compound; space group; system; functional; remark; result
WMo2Si6; C222; (010) in-plane biaxial strain of -1.5%; PBE; -; "strain energy per atom 9.816 meV/atom; direction-averaged in-plane stress σip (positive for tension) -7.834 GPa"
TaRuCo2; P4/mmm; +4.5% shear, axes [001] and [110]; PET-OMat-S (machine-learned potential); -; "strain energy per atom 12.97 meV/atom; shear stress σs 7.061 GPa"
ordered Pb3WO5Br1.5Cl0.5; Amm2; [001] axis strained uniaxially by -1%; PET-OMat-S (machine-learned potential); -; "strain energy per atom 0.246 meV/atom; uniaxial stress (+ tensile, − compressive) -0.427 GPa"
mu-Mo6Co7; -; (0001) in-plane biaxial strain of +1.6%; PBEsol; doubtful; strain energy per atom 10.64 meV/atom
Bi4Te2Se; R-3m; [1-100] axis strained uniaxially by +1.6%; GFN1-xTB (tight binding); -; "strain energy per atom 0.628 meV/atom; uniaxial stress (+ tensile, − compressive) 0.499 GPa"
Fe5Co3; Im-3m; ε_biax = +3% in the (111) plane, all other strains zero; EAM (force field); -; "strain energy per atom 26.74 meV/atom; direction-averaged in-plane stress σip (positive for tension) 11.60 GPa"
GaBAs2; R3m; +1% biaxial strain in the (10-10) plane; CHGNet 0.3.0 (machine-learned potential); -; "strain energy per atom 1.195 meV/atom; direction-averaged in-plane stress σip (positive for tension) 0.965 GPa"
FeSi-type RuSi; -; (110) in-plane biaxial strain of -0.75%; MACE-MPA-0 (machine-learned potential); -; "strain energy per atom 1.981 meV/atom; direction-averaged in-plane stress σip (positive for tension) -3.287 GPa"
Re3Mn3In2C2; P-4m2; -4.5% biaxial strain in the (001) plane, other dimensions held; MACE-MPA-0 (machine-learned potential); not the ground state; "strain energy per atom 96.41 meV/atom; direction-averaged in-plane stress σip (positive for tension) -30.43 GPa"
ordered WS0.75Se0.5Te0.75; Pm; (001) in-plane biaxial strain of -1.5%; optB88-vdW; -; "strain energy per atom 6.751 meV/atom; direction-averaged in-plane stress σip (positive for tension) -3.132 GPa"
Pd2GeSi; P21; +3% biaxial strain in the (100) plane, other dimensions held; PET-OMAD-S (machine-learned potential); -; "strain energy per atom 23.54 meV/atom; direction-averaged in-plane stress σip (positive for tension) 7.750 GPa"
FeZnSSe; Cm; +2.4% biaxial strain in the (001) plane; CHGNet 0.3.0 (machine-learned potential); doubtful; "strain energy per atom 3.799 meV/atom; direction-averaged in-plane stress σip (positive for tension) 1.348 GPa"